DFT results

[GGA-PBE] Ti2V2Ru3Co5 (space group #194): largest spin moment on one atom = 1.120 μB
[GGA-PBEsol] KNaNiF4 (space group #107): largest spin moment on one atom = 1.510 μB
[r²SCAN] KCr2TiF11 (space group #12): largest spin moment on one atom = 2.860 μB
[LDA] Zr2FeSe2S2 (space group #8), biaxially strained by -1% in the (001) plane: largest spin moment on one atom = 2.383 μB